Compound & Space group & Method & r2SCAN-calculated ε_inf \\
\hline
rhombohedral Al₃SbTe₃ & #160 & r2SCAN & 8.64 \\
tetragonal SiS₂ & #137 & r2SCAN & 4.87 \\
tetragonal ordered TiRu₂Sn₀.₅Ge₀.₅ & #123 & r2SCAN & 31.29 \\
orthorhombic CsYZnTe₃ & #63 & r2SCAN & 6.07 \\
orthorhombic CaSnO₃ & #62 & r2SCAN & 3.92 \\
rhombohedral NbSeF₉ & #146 & r2SCAN & 2.35 \\
tetragonal Si₃₉C₄₁ & #119 & r2SCAN & 6.55 \\
rhombohedral MgCr₂O₇ & #166 & r2SCAN & 2.80 \\